First-principles data

KLaSn2O6 (P4/mmm), pressurized to 10 GPa
functional: r²SCAN
theoretical band gap: 3.0 eV